Sc2GeC (P63/mmc) | DFT (r2SCAN) | elastic constant (C11) 214 GPa | elastic constant (C12) 65.9 GPa | elastic constant (C13) 44.9 GPa | elastic constant (C33) 245 GPa | elastic constant (C44) 73.7 GPa